DFT results

DFT (LDA) run on hexagonal IrCu (P-6m2) finished: DOS within ~0.2 eV of E_F = 1.189 states/eV per atom, mean magnitude of the group velocity on the Fermi surface = 3.022 10⁵ m/s
DFT-PBE run on cubic elemental tantalum (Im-3m) finished: DOS within ~0.2 eV of E_F = 1.304 states/eV per atom, mean magnitude of the group velocity on the Fermi surface = 6.111 10⁵ m/s
PW91 run on Nb3Au2, (001) film, about 8 Å thick, with Hg for the outermost Au (remark: doubtful) finished: DOS within ~0.2 eV of E_F = 1.019 states/eV per atom
revPBE run on orthorhombic Pd2Zn (Pnma), (010) surface, 6.3 Å slab finished: DOS within ~0.2 eV of E_F = 0.365 states/eV per atom
DFT-PBE run on AgCuAu2Sn2 (Immm), (100) surface, 4.0 Å film finished: DOS within ~0.2 eV of E_F = 0.295 states/eV per atom
DFT-PBE run on aluminium, (111)-oriented film, approx. thickness 12 Å, Sn instead of the outermost Al (remark: doubtful: the k-mesh, or the interpolation on it, may be too coarse) finished: DOS within ~0.2 eV of E_F = 0.430 states/eV per atom
DFT-PBE run on tetragonal Ti2Ag (I4/mmm), (110) surface, 12.1 Å slab finished: DOS within ~0.2 eV of E_F = 1.331 states/eV per atom
DFT-PBE run on tetragonal CuAl (P4/mmm), (110) surface, 8.2 Å slab finished: DOS within ~0.2 eV of E_F = 0.382 states/eV per atom
DFT (LDA) run on rhombohedral PbGe (R-3m) finished: DOS within ~0.2 eV of E_F = 0.434 states/eV per atom, mean magnitude of the group velocity on the Fermi surface = 10.45 10⁵ m/s
DFT-PBEsol run on nickel monoaluminide, (110)-oriented film, approx. thickness 14 Å, Mg instead of the outermost Al finished: DOS within ~0.2 eV of E_F = 0.445 states/eV per atom
DFT-PBEsol run on tetragonal ScHfRu2 (P4/mmm), (110) surface, 6.8 Å slab finished: DOS within ~0.2 eV of E_F = 1.038 states/eV per atom
DFT-PBE run on monoclinic RuNiGe2 (P2_1), (001) surface, 14.2 Å slab finished: DOS within ~0.2 eV of E_F = 0.533 states/eV per atom
DFT-PBEsol run on tetragonal IrPdGe (P4/nmm), (100) surface, 5.8 Å slab finished: DOS within ~0.2 eV of E_F = 0.806 states/eV per atom
AM05 run on orthorhombic ZrTa2C3 (Immm), (001) surface, 14.5 Å slab finished: DOS within ~0.2 eV of E_F = 0.277 states/eV per atom
DFT-PBE run on cubic manganese ditelluride (Pa-3), (001) surface, 12.6 Å slab finished: DOS within ~0.2 eV of E_F = 0.792 states/eV per atom, spin polarization P close to the Fermi level = -61.76 %, maximum spin magnetic moment on a single atom = 3.198 μ_B
DFT-PBEsol run on epsilon-dititanium nitride (P4_2/mnm), (100) surface, 9.8 Å slab finished: DOS within ~0.2 eV of E_F = 1.050 states/eV per atom
PBE+D3(BJ) run on 2H-tantalum disulphide, 2D form, thickness of 5 layers finished: DOS within ~0.2 eV of E_F = 0.746 states/eV per atom
DFT-PBE run on fluorite-type CoSi2 (Fm-3m), (111) surface, 12.3 Å film finished: DOS within ~0.2 eV of E_F = 0.521 states/eV per atom
PBE+D3(BJ) run on TaPbPCl (P3m1) finished: DOS within ~0.2 eV of E_F = 0.355 states/eV per atom, C11 = 139.9 GPa, C12 = 40.96 GPa, C13 = 7.71 GPa, C33 = 62.62 GPa, C44 = -4.74 GPa
DFT (LDA) run on NbWTe4 (Cm), sheet, 2 layers finished: DOS within ~0.2 eV of E_F = 0.556 states/eV per atom
DFT-PBE run on rhombohedral CoPd (R-3m), (11-20) surface, 5.4 Å slab finished: DOS within ~0.2 eV of E_F = 1.284 states/eV per atom, spin polarization P close to the Fermi level = -78.46 %, maximum spin magnetic moment on a single atom = 2.088 μ_B
DFT-PBEsol run on orthorhombic VTiSi2 (Cmmm) (remark: doubtful: the k-mesh, or the interpolation on it, may be too coarse) finished: DOS within ~0.2 eV of E_F = 0.638 states/eV per atom
DFT (LDA) run on FeCoNi, (100)-oriented film, ~12 Å slab cut parallel to {0001} of the hexagonal parent structure, with Rh occupying the outermost Co sites finished: DOS within ~0.2 eV of E_F = 1.458 states/eV per atom, spin polarization P close to the Fermi level = 7.74 %, maximum spin magnetic moment on a single atom = 1.718 μ_B
DFT (LDA) run on FeCu4Al5 (P4/mmm) finished: DOS within ~0.2 eV of E_F = 0.248 states/eV per atom
DFT-PBE run on monoclinic ordered Ta0.5Nb0.5C (C2/m), (010) surface, 6.3 Å slab finished: DOS within ~0.2 eV of E_F = 0.417 states/eV per atom
DFT-PBEsol run on tetragonal LaRh2B2C (I4/mmm), (100) surface, 5.8 Å slab finished: DOS within ~0.2 eV of E_F = 0.404 states/eV per atom
DFT (LDA) run on tetragonal NiCuAl2 (P4/mmm), (110) surface, 8.2 Å slab finished: DOS within ~0.2 eV of E_F = 0.422 states/eV per atom
WC run on alpha-Sn (Fd-3m) finished: DOS within ~0.2 eV of E_F = 0.066 states/eV per atom
WC run on CoPtNi, (001) film, about 13 Å thick ({0001} on the underlying hexagonal axes) finished: DOS within ~0.2 eV of E_F = 1.274 states/eV per atom, spin polarization P close to the Fermi level = -66.16 %, maximum spin magnetic moment on a single atom = 1.943 μ_B
optB88-vdW run on orthorhombic Ag2Cd (Immm), (001) surface, 9.0 Å slab finished: DOS within ~0.2 eV of E_F = 0.273 states/eV per atom
DFT-PBE run on AgAl (P-6m2), (11-20) surface, 10.4 Å film (remark: doubtful) finished: DOS within ~0.2 eV of E_F = 0.293 states/eV per atom
DFT-PBE run on orthorhombic FeCoB2 (Amm2) finished: DOS within ~0.2 eV of E_F = 0.634 states/eV per atom, mean magnitude of the group velocity on the Fermi surface = 2.047 10⁵ m/s, spin polarization P close to the Fermi level = -33.07 %, maximum spin magnetic moment on a single atom = 1.018 μ_B